Calculated properties

DFT-r2SCAN run on cubic YbB₁₂ (Fm3̄m) finished: mean Yb Bader volume = 12.4 Å³, mean B Bader volume = 7.6 Å³
DFT-r2SCAN run on MgNbNi2Sn2 (R3m), 119Sn Mössbauer spectrum finished: site-averaged isomer shift δ_IS (CaSnO₃ or SnO₂ reference) = 1.58 mm/s
DFT-HSE06 run on monoclinic MnWMoO₆ (Pc) finished: highest Mn on-site moment magnitude within atom-centered spheres = 4.15 μ_B, highest Mo on-site moment magnitude within atom-centered spheres = 1.00 μ_B
DFT-r2SCAN run on Ag4F3 (Amm2) finished: interband ε_2 at 0.5 eV = 5.6, interband ε_2 at 0.75 eV = 2.5, interband ε_2 at 1 eV = 3.1, interband ε_2 at 1.25 eV = 1.7, interband ε_2 at 1.5 eV = 3.4, interband ε_2 at 2 eV = 3.3
r²SCAN+rVV10 shifted to the HSE06 gap run on tetragonal AgBeCl₄ (I4̄) finished: refractive index n (λ → ∞) = 2.15, ε_inf = 4.61, refractive index at 589 nm = 2.49, birefringence Δn at long wavelengths = 0.458, optical birefringence at 589 nm = 0.852, direct optical absorption onset E_onset at 1 μm⁻¹ = 1.58 eV
DFT-r2SCAN run on hexagonal MgV₆P₄ (P6̄m2) finished: magnetization = 0.13 T, spin polarization at E_F = 57 %
DFT-r2SCAN run on orthorhombic YIr₂Si₄ (Pnma) finished: interband ε_2 at 0.5 eV = 36, interband ε_2 at 0.75 eV = 24, interband ε_2 at 1 eV = 17, interband ε_2 at 1.25 eV = 15, interband ε_2 at 1.5 eV = 12, interband ε_2 at 2 eV = 13
DFT-r2SCAN run on monoclinic La(SO₄)(OH) (P2₁/c) finished: electron occupation of the 5d subshell per lanthanum atom = 1.1, occupied La 5d band center relative to the valence band maximum = -3.22 eV, electron occupation of the 4f subshell per lanthanum atom = 0.2, occupied La 4f band center relative to the valence band maximum = -1.97 eV, electron occupation of the 1s subshell per hydrogen atom = 0.3, occupied H 1s band center relative to the valence band maximum = -4.60 eV